Calculated properties

bulk diffusion of Cl in Rh by rev-vdW-DF2 (remark: the same calculation in r2SCAN missed its lab check) -> energy of the substitutional Cl above the most stable state of Cl there 0.00 eV, energy of the pair of substitutional Cl and a vacancy on Rh sites above the most stable state of Cl there 0.68 eV